Simulation summary

compound	symmetry	system	expt.	method	remark	result
rhombohedral Ge₈SeTe₇(011̄5) slab	R3m	-	-	r²SCAN+D4	-	surface energy γ 0.33 J/m^2
MgS	F-43m	-	-	r²SCAN+rVV10, averaged at 300 K	-	average hole effective mass 1.55 m_e
triclinic Ag₂Mo₂O₇	P1̄	-	-	r2SCAN meta-GGA	-	B0 62 GPa
trigonal CdMg₅S₆	P31m	-	-	r²SCAN, averaged at 300 K, over all directions	-	average hole effective mass 2.04 m_e
triclinic CGe₇O₄₀Sn₂₄	P1	treated as non-magnetic	-	r²SCANh	-	density ρ 5.54 g/cm^3
Ti8C3N2	C2/m	interstitial Si	-	r2SCAN meta-GGA	with one N atom pushed out of its site, with the framework broken	Si–host binding energy for a single guest atom -1.59 eV
AgPS	Pnma	-	-	r2SCAN meta-GGA	-	density ρ 4.55 g/cm^3; formation energy with respect to competing phases 35 meV atom⁻¹; cohesive energy per atom 3.23 eV atom⁻¹
Li3Ni2In3	R3m	interstitial H	-	r2SCAN meta-GGA	-	H–host binding energy for a single guest atom -0.07 eV; V(host + one H atom) − V(host) 3.8 Å³; total magnetic moment of the cell with one extra H atom relative to the pristine cell 0.00 μB
tetragonal GaMg₅Sn	P4/mmm	-	-	r2SCAN meta-GGA	-	formation enthalpy -0.14 eV atom⁻¹
Ta2Fe7	Fmmm	-	-	r2SCAN meta-GGA	-	B0 181 GPa
tetragonal Hg₃Se₄Zn(001) slab	I4̄2m	-	-	r2SCAN meta-GGA	-	VBM depth below vacuum 5.52 eV
tetragonal Ag₃AuLa₂₀S₃₂(110) slab	I4̄	-	-	r2SCAN meta-GGA	-	surface energy γ 0.59 J/m^2
SrBi2Nb2O9	Cmc21	-	-	an optimally tuned hybrid (PBE-based, with a spin-orbit correction)	-	computed difference between the minimum direct gap and the fundamental gap with the optimally tuned hybrid functional 0.00 eV
aragonite-type BaCO₃	-	-	-	r²SCAN+U, at the ground state's structure	-	estimated depth of the Ce³⁺ 5d level below the conduction band edge 1.25 eV
tetragonal BiCu₂Tb₅	I4/mcm	-	-	r2SCAN meta-GGA	-	B0 61 GPa
rhombohedral Ag₃Mg₄Zn	R3̄m	-	-	r2SCAN meta-GGA	-	density ρ 5.65 g/cm^3; formation energy with respect to competing phases 16 meV atom⁻¹; cohesive energy per atom 2.29 eV atom⁻¹; DOS at EF 0.26 per eV per atom
hexagonal La₅O₁₃Si₃	P6₃/m	-	-	r2SCAN meta-GGA	-	degree of elongation of the equilibrium particle shape 1.47; degree of flatness of the equilibrium particle shape 1; area fraction of the dominant facet family in the Wulff shape 67 %; weighted surface energy γ̄ (Wulff shape) 0.61 J/m^2; 5 nm particle formation energy -3.425 eV atom⁻¹; sphericity of the Wulff shape 0.897
trigonal CN₄Th₂	P3̄m1	-	-	r2SCAN meta-GGA	-	computed VBM–CBM gap 2.44 eV
tetragonal CdS₂Zn	P4̄m2	-	-	DD-RSH-CAM with spin-orbit coupling	-	computed DD-RSH-CAM Eg(min. direct) − Eg(fundamental) 0.00 eV
rhombohedral AlSe	R3m	-	-	r²SCAN+rVV10	-	density ρ 3.52 g/cm^3; formation energy with respect to competing phases 11 meV atom⁻¹; cohesive energy per atom 4.04 eV atom⁻¹
Co2RuSn2	Pmma	-	-	r2SCAN meta-GGA	-	atomic volume 15.8 Å^3/atom
trigonal Br₆CdPb₂	P3̄1m	-	-	r²SCAN+rVV10	-	density ρ 5.57 g/cm^3; formation energy with respect to competing phases 38 meV atom⁻¹; cohesive energy per atom 2.84 eV atom⁻¹
tetragonal AlPt₄Zn₃	I4/mmm	-	-	r2SCAN meta-GGA	-	formation enthalpy -0.76 eV atom⁻¹
orthorhombic B₄NiTm(211) slab	Pbam	-	-	RPBE	on (211), next to Tm	RPBE activation energy for H₂S* dissociation 0.09 eV; DFT-RPBE transition state energy for dissociative chemisorption of H₂S -0.333 eV
tetragonal InO₆Sr₂Ta(121) slab	I4/m	-	-	r2SCAN meta-GGA	-	surface energy γ 1.39 J/m^2
CaIr2Si	I41/amd	-	-	r2SCAN meta-GGA	-	modulus of elasticity in shear 64 GPa; E-modulus 169 GPa
4H-CSi	-	-	band gap 3.28 eV (4H)	HSE06 hybrid DFT	-	computed VBM–CBM gap 3.15 eV
OsAl15C8	P3m1	-	-	r2SCAN meta-GGA	-	formation enthalpy 0.08 eV atom⁻¹
monoclinic Br₄RbTm(331) slab	C2/c	-	-	r²SCAN+rVV10	-	surface energy γ 0.15 J/m^2
orthorhombic Bi₂O₆W	Aea2	-	-	HSE06, of the electrons alone, at long wavelengths	-	Δn 0.056; optical refractive index 2.275
tetragonal BaCaF₂Mg₂P₂(104) slab	P4/nmm	-	-	r2SCAN meta-GGA	-	surface energy γ 0.60 J/m^2
monoclinic CaO₄Sr	C2/m	-	-	r2SCAN meta-GGA	-	formation enthalpy -2.08 eV atom⁻¹